We ran r2SCAN+rVV10 on PtTi3S8 [R-3m, No. 166] and found that its E_coh with spin-orbit coupling is 4.91 eV per atom. When K2USe3 [C2/m] is calculated with r2SCAN+rVV10, the formation energy is -1.61 eV per atom. We ran r2SCAN meta-GGA on Ti3VC2As2 [P3m1, No. 156] and found that its real part of the relative permittivity at 633 nm is 0.47 and its absorptive part ε_2 of the complex permittivity for 633 nm light is 18. We ran r2SCAN meta-GGA on KB5O7(OH)2 [P21/c, No. 14] and found that its DOS effective mass m_d* of the conduction band is 0.59 mₑ, its effective density of states for electrons at T = 300 K is 1.1e+19 per cm³, its gap to the next-higher conduction band is 0.87 eV, its hole effective mass is 7.6 mₑ, its effective hole mass for density of states calculations is 7.2 mₑ and its effective density of states for holes at T = 300 K is 4.9e+20 per cm³. When Pd6PtCu5 [Cmmm, No. 65] is calculated with r2SCAN meta-GGA, the mean Pd Bader volume is 15.2 Å^3, the mean Pt Bader volume is 17.0 Å^3 and the mean Cu Bader volume is 11.0 Å^3. We ran r2SCAN meta-GGA on Ta4Mo3Mn [P4/mmm, No. 123] and found that its mean Ta Bader volume is 15.3 Å^3, its mean Mo Bader volume is 17.5 Å^3 and its mean Mn Bader volume is 14.6 Å^3. We ran r2SCAN meta-GGA on Ni5IrZn4 [P4/mmm, No. 123] and found that its mean Ni Bader volume is 11.5 Å^3, its mean Ir Bader volume is 15.5 Å^3 and its mean Zn Bader volume is 11.2 Å^3. When G-phase Nb6Fe16Si7 [Fm-3m, No. 225] is calculated with r2SCAN meta-GGA, the volume per atom is 12.7 Å3/atom.